Formula  Case  Method  Remark  Infrared band strength per cell for out-of-plane polarisation [km/mol]
α-cristobalite SiO2(101) with 4.9 single silanols per nm²  band of the rock of CH3 bonded to Si (mixed with the antisymmetric Si-C stretch of CH3 bonded to Si; motion of the slab's own bonds; the 3rd highest in wavenumber of 3 such; 2 modes per cell) at the reacting site before the step O-SiMe3* + SiH2(NEt2)2 → O-SiH2(NEt2)* + SiMe3(NEt2) (earlier: SiMe3(NMe2) binds at O-H and loses NMe2 as HNMe2), 1.6 nm² cell  DFT (PBEsol)  not checked against measurements; less sure, as it couples to atoms that were held  0.1